First-principles data

Zn2Pd5Si(100) surface [Pbam], 13.4 Å thick layer | PET-OMAD-S (machine-learned potential) | surface formation energy: 1.56 J/m²
NbTiSi(10-10) surface [P-62m], 11.7 Å thick layer | PET-MAD-S 1.6 (machine-learned potential) | surface formation energy: 2.59 J/m²
ordered Mg0.5Cd0.5Se(010) surface [Cm], 10.6 Å thick layer | r2SCAN | surface formation energy: 0.46 J/m²
Bi6AuPd(11-20) surface [R-3], 10.5 Å thick layer | PBEsol | surface formation energy: 0.63 J/m²